Simulation summary

a mean-field microkinetic model on r²SCAN+rVV10//rev-vdW-DF2 (worse than guessing on published processes) gives thermal atomic layer deposition of CoSi2 on the Co/Si-terminated CoSi2(110) surface using Co(Me-amd)_2, followed by SiH4 and then H2 (doses: 10 Pa for 2 s then 100 Pa for 10 s then 100 Pa for 10 s, with 5 s purges, Me-amd: N,N'-dimethylacetamidinate) (remark: this model missed its lab check; the model has no sink for the precursor's carbon, so any that stays limits growth; the precursor may be bound too weakly, as this method favours another spin; no growth of CoSi2, with solid Si3N4 favoured; that may be false, as this functional puts deposition too far uphill) a net Co growth per cycle (100 °C) of 0.00 atoms/nm², a net Si growth per cycle (100 °C) of 0.0093 atoms/nm², a net Co growth per cycle (200 °C) of 0.080 atoms/nm² and a net Si growth per cycle (200 °C) of 0.16 atoms/nm².
a mean-field microkinetic model on r²SCAN+rVV10//rev-vdW-DF2 (worse than guessing on published processes) gives thermal ALD of Co on Co(0001) from CoCp(CO)2, then O2, then CH3OH (doses: 10 Pa for 2 s then 100 Pa for 10 s then 100 Pa for 10 s, with 5 s purges) (remark: this model missed its lab check; the model has no sink for the precursor's carbon, so any that stays limits growth; saturation is unsure, as dense layers rebuild the surface; no growth of Co, with solid Co3O4 favoured; that may be false, as this functional puts deposition too far uphill) a net Co growth per cycle (100 °C) of 0.00 atoms/nm².